DFT results

PET-OMat-S (machine-learned potential) predicts that cubic perovskite PbSnO3 (on the lattice of CaSnO3) has a lowest zone-center optical phonon frequency (negative if imaginary) of -106.3 cm-1.
MACE-MPA-0 (machine-learned potential) gives luzonite-type In3GaAs4 [P-43m] a lowest zone-center optical phonon frequency (negative if imaginary) of 54.33 cm-1.